Simulation summary

* tetragonal TbCuP2 in I-4m2: DFT-r2SCAN volume per atom 18 Å³ per atom
* B4P2AsSb in P-4m2, -4.5% uniaxial strain along [001]: PBEsol on HSE06 bands+SOC (remark: doubtful) orientation-averaged electron mobility at 300 K 1640 cm²/(V s), longitudinal electron mobility (parallel to stress, 300 K) 291.0 cm²/(V s), μ_n (⊥ stress, avg., 300 K) 2315 cm²/(V s)
* tetragonal MoRh2Si in P4/mmm: DFT-r2SCAN near-Fermi-level density of states (DOS, window half-width ≈ 0.4 eV) 0.592 states/eV per atom, frequency of the highest optical mode at Γ in the computed cell 389.6 1/cm
* ScAl3N4 in Amm2: DFT-r2SCAN maximum distance from Sc to its first-shell neighbors 2.062 Å
* orthorhombic Ga2Al5P7 in Imm2: DFT-HSE06 volume per atom 20 Å³ per atom
* cubic LiPdGa2 in Fm-3m: RPA@r2SCAN E_f -0.5 eV atom⁻¹
* tetragonal AgPbSeF in P4/nmm, (001) plane strained biaxially by -1.5%: DFT-PBEsol frequency of the lowest Γ-point optical mode (negative values denote imaginary frequencies) 40.10 1/cm, average electronic part of the relative permittivity 10.45, orientationally averaged refractive index in the long-wavelength limit 3.232
* trigonal BaCdCu2P2 in P-3m1: DFT-PBEsol frequency of the lowest Γ-point optical mode (negative values denote imaginary frequencies) 83.86 1/cm
* orthorhombic ZrAsSe in Immm: MACE-MPA-0 (machine-learned potential) bulk elastic modulus 77 GPa
* rhombohedral CdZnSn2O6 in R3: DFT (LDA) computed direct band gap 1.411 eV
* rhombohedral NaGeAs in R3m, in the NaGeP lattice: MS1 computed direct band gap 1.921 eV
* cubic CaAgRhH6 in F-43m, under uniaxial strain of +1.5% in the [001] direction, other dimensions fixed: DFT-PBEsol (remark: without LO-TO splitting) highest phonon wavenumber at q = 0 (without LO–TO splitting) 1901 1/cm
* cubic LiScIrAs in F-43m, in the LiScIrSb lattice: vdW-DF3-opt1 computed bandgap 0.0 eV
* tetragonal BaMgZnGa2 in I-4m2: r2SCAN+D3(BJ) volume per atom 23 Å³ per atom
* orthorhombic CdZn3SeTeS2 in Pmm2: DD-RSH-CAM computed direct band gap 2.143 eV
* trigonal Pd4Se3S5 in P3m1: PET-OMat-S (machine-learned potential) (remark: doubtful: it includes the strain energy of another functional's geometry) mixing energy relative to PdSe2 and PdS2 in the P-3m1 structure 6.300 meV per atom